hexagonal molybdenum monocarbide (P-6m2), germanium interstitial; PBEsol on r²SCAN geometries (remark: not checked against measurements; it pushes an atom of C off its site); solution energy of Ge relative to bulk Ge 6.73 eV
diffusion of the pair of substitutional As and a vacancy on Si sites along the (103)[010] symmetric tilt grain boundary in C11b WSi2; PBEsol (remark: not checked against measurements); migration barrier E_m, [010] direction 1.63 eV; migration barrier E_m, [-301] direction 2.10 eV; migration barrier along the easiest direction, referenced to bulk 0.64 eV; migration barrier in the easiest direction minus the bulk's, plus the segregation energy -0.47 eV
hexagonal aluminum nitride (P63mc), O_i at the mixed-type threading dislocation (b = a+c), 1/3⟨11-23⟩(1-100) slip system, dislocation line along [0001], lowest-energy core configuration found, 1 defect per 10.0 Å of dislocation length; r2SCAN; O nearest-neighbour distance at the dislocation core (q = 0) 1.78 angstrom; net atomic charge of O at the dislocation core from Löwdin population analysis, charge state 0 -0.82 e; distance of the lowest-energy site from the dislocation core centre, charge state 0 3.7 angstrom; ΔV/V (Voronoi) of its most favorable site in the clean core (q = 0) 5.1 %
bare Cu(111) slab, Si atom (in C3H9Si; bonded to 3 C, and to 3 Cu of the surface) of the adsorbed product of the step SiHMe3 → SiMe3* + H*, surface coverage 1.14 nm⁻²; r²SCAN ΔSCF on r²SCAN+rVV10 geometries (remark: not checked against measurements; the product may have lower forms); core-level Si 2p3/2 binding-energy shift (relative to Si bonded to H and 3 C in gaseous SiHMe3, after adding the adsorbate-free surface's work function) -1.61 eV; initial-state part of the Si 2p3/2 shift (relative to Si bonded to H and 3 C in gaseous SiHMe3, after adding the adsorbate-free surface's work function) 1.28 eV; final-state (screening) part of the Si 2p3/2 shift (relative to Si bonded to H and 3 C in gaseous SiHMe3, after adding the adsorbate-free surface's work function) -2.89 eV
reaction ZrBr* → Zr* + Br* on Al-terminated D023-ZrAl3(110); optB88-vdW//rev-vdW-DF2 (remark: the same calculation in rev-vdW-DF2 missed its lab check); activation energy from the adsorbed reactant 1.13 eV
amorphous ternary oxide containing gallium and zinc in a mole ratio of 2 to 1, H atom (of a hydroxyl; nearest O at 0.966 and 2.51 Å; its O has Ga at 1.93 Å (which has 4 O), Ga at 2.15 Å (6 O)) at interstitial H (charge -1; as a hydroxyl; nearest metals Ga at 2.5 Å, Ga at 2.7 Å, Ga at 3.1 Å, Ga at 3.3 Å and Ga at 3.3 Å); r2SCAN (remark: such values missed their lab check, which had only other elements; a learned potential made the glass; metals trap two of the electrons; includes a lasting rearrangement of the glass); ²H quadrupolar coupling constant (C_Q) 0.303 MHz; η_Q 0.05
clean Si(001)-2×1 covered by a two-atomic-layer Ge overlayer, neutral Bi atom on Si's site, periodic surface cell, 2.36 nm²; HSE06-D3(BJ)//r²SCAN+rVV10 (remark: r2SCAN+rVV10 missed its lab check; its electronic state is in doubt; may include the trapping of the dopant's carrier; the reference's carrier lies at the surface, so it depends on that one's depth); E_seg, 9th → 3rd layer, between dimer rows (negative if favorable) -0.56 eV; segregation energy from the ninth to the fourth atomic layer (between the dimer rows), negative if favourable -0.34 eV; fourth-layer segregation energy under a dimer row, referenced to the ninth layer, negative if favourable -0.21 eV; E_seg, 9th → 6th layer (negative if favorable) -0.20 eV
amorphous LaAlO3, reaction Al-O + HCl → Al-Cl + H-O of one molecule with one Al-O bond, at one 1.74 Å bond picked for a low transition state and for a low product, with the attacked Al bonded to 4 O, and the leaving O to 2 Al and 1 La at angles of 121° and 143° to the bond; r²SCAN+rVV10 (remark: a learned potential made the glass; the molecule splits at another bond first; the attacked bond doesn't fully break); calculated Γ-point band gap of the product supercell 4.24 eV